## zinc vanadium oxide (ZnVO2) in R-3m
r²SCAN results
bulk elastic modulus: 190 GPa

## neodymium magnesium tin oxide (Nd2MgSnO6) in P21/c
r²SCAN results
density ρ: 6.92 g/cm3
energy above the convex hull of competing phases: -5 meV per atom

## strontium indium ruthenium oxide (SrInRuO5) in Pna21
r²SCAN results
atomic volume: 13 Å3/atom

## lanthanum bismuth zinc oxide (LaBiZnO4) in P-1
r2SCAN+rVV10 results
density ρ: 6.08 g/cm3
energy above the convex hull of competing phases: 179 meV per atom
cohesive energy: 4.98 eV/atom